1. Pd8Au3 in C2/m, Pt substituting for Au (next to 12 Pd), 1 in 9: r2SCAN a-axis length 8.867 Å, b 3.950 Å, unit-cell parameter c 10.12 Å, average of the 12 shortest interatomic distances from the doping site 2.778 Å, atomic volume change ΔΩ/Ω0 -0.454 %
2. Ga7CoN8 in Fmmm, close pair: PBEsol pair binding energy (negative = bound) -0.055 eV